P at the Si position next to S at the O position in low quartz (SiO₂) (charge +1, atom: S with 1 P at 2.00 Å and 1 Si at 2.13 Å, part of the defect) was studied in r2SCAN ΔSCF (remark: such values missed their lab check, which had only other elements), where its S 2p core-level binding energy shift relative to substitutional S on the O site in charge state 0 equals 1.98 eV, its S 2p initial-state CLS vs. S_O (q = 0) equals 2.01 eV and its final-state screening term in ΔEB(S 2p) relative to S_O(q = 0) equals -0.03 eV.
Within HSE06 ΔSCF on r2SCAN geometries, P at the S position next to a vacant S site in 2H-MoS₂ (space group P6₃/mmc) (2H polytype, at the measured lattice, charge -1, atom: S with 3 Mo at 2.36 to 2.37 Å, 3.2 Å from the defect) (remark: such values missed their lab check, which had only other elements) is found to have an EB(S 2p) − EB(S 2p, perfect crystal) of -0.52 eV.